DFT-PBE gives a 2D form of TiSnS4 an EA of 6.3 eV.